First-principles data

Task: estimate the AM05 result for ordered Mg0.25Hg0.75Te in P-43m, no. 215.
Answer: theoretical band gap 0.0 eV

Task: estimate the HSE result for ordered Cs0.5Rb0.5AlS2 in C2, no. 5.
Answer: theoretical band gap 4.4 eV

Task: estimate the optB88-vdW result for GaGe2SbSe5 in P3m1, no. 156 (with the lattice vectors of ScGe2SbSe5).
Answer: theoretical band gap 0.0 eV

Q: What does evGW0@r2SCAN give for Al2BP2As in P3m1 (-0.5% biaxial strain in the (10-10) plane)?
A: The theoretical band gap is 1.9 eV.